DFT results

compound & symmetry & case & method & remark & result \\
\hline
Mg$_3$Cd$_3$SeTe$_5$ & P3m1 & [11$\bar{2}$0]–[1$\bar{1}$00] shear strain: +1.5% & HSE06@PBE & - & calculated E$_g$ (direct) 1.810 eV \\
Fe$_2$Co$_3$Cu$_3$ & P4mm & - & r2SCAN & - & average volume per atom 11.4 A^3/atom \\
TiPt$_2$PdSi$_4$ & Pm & (001) biaxial strain, ε$_∥$ = -4.5%, ε$_⊥$ = 0 & PET-OMat-S (machine-learned potential) & - & energy relative to the unstrained structure 71.33 meV atom⁻¹; average in-plane stress (tensile positive) -18.52 GPa \\
TaVN$_2$ & P$\bar{6}$ & - & LAK & - & calculated E$_g$ 0.00 eV \\
hexagonal lanthanum oxysulfide & - & - & PBE & - & hole effective mass m$_h$* harmonically averaged over directions 1.656 m_0 \\
ordered Mg$_{0.5}$Cd$_{0.5}$Te & I$\bar{4}$2d & - & r2SCAN+D3(BJ) & - & average volume per atom 33.9 A^3/atom \\
MgAl$_5$ & P2/m & - & LDA (VWN) & - & calculated E$_g$ 0.00 eV \\
Sb$_2$As$_2$Se$_3$Te$_3$ & Pm & under uniaxial strain of +2.4% in the [100] direction & PBE+D3(BJ) & - & energy relative to the unstrained structure 1.476 meV atom⁻¹; longitudinal stress in uniaxial tension (+) or compression (−) 0.703 GPa \\
rhombohedral ordered Zn0.25Hg0.75Se0.125S0.125Te0.75 & R3m & - & PBEsol & - & average volume per atom 30.9 A^3/atom \\
TiTaCo2 & Pmm2 & - & SevenNet-0 (machine-learned potential) & - & softest optical mode frequency at q = 0 (negative if unstable) 42.94 cm-1 \\
In$_2$AlAsSb$_2$ & Imm2 & -3% (001) biaxial strain & LDA & - & softest optical mode frequency at q = 0 (negative if unstable) 33.80 cm-1 \\
In6WO12 & R-3 & +4.5% biaxial strain in the (0001) plane & HSE06 & - & calculated E$_g$ 3.38 eV \\
Pb$_2$HfTiO$_6$ & Pmm2 & -1.2% (100) biaxial strain & PBE & - & maximum first-shell O–neighbour separation r$_{max}$ 2.087 Å \\
SnSiGe$_2$O$_8$ & P$\bar{1}$ & -0.5% (001) biaxial strain & PBE & - & average volume per atom 9.9 A^3/atom \\
SnSi$_5$C$_4$Ge$_2$ & P3m1 & -1.5% (10$\bar{1}$0) biaxial strain & PBE & doubtful & energy relative to the unstrained structure 5.993 meV atom⁻¹ \\
Hf2TiSiO8 & I-4m2 & - & PET-OMat-S+D3(BJ) (machine-learned potential) & - & average volume per atom 11.5 A^3/atom \\